First-principles data

| formula | space group | method | result |
|---|---|---|---|
| GaVO5H2 | P-1 | r2SCAN+rVV10 | energy cost of exfoliation per unit area (ΔE_exf) 23.8 meV/Å² |
| Mg10C9N18BrCl | P2/m | r2SCAN+rVV10 | energy cost of exfoliation per unit area (ΔE_exf) 15.9 meV/Å² |
| WNb2Se2S4 | Cm | optB86b-vdW | energy cost of exfoliation per unit area (ΔE_exf) 28.8 meV/Å² |
| MoBi2O6 | P-421m | r2SCAN+rVV10 | energy cost of exfoliation per unit area (ΔE_exf) 44.0 meV/Å²; exfoliation energy without dispersion correction 26.0 meV/Å² |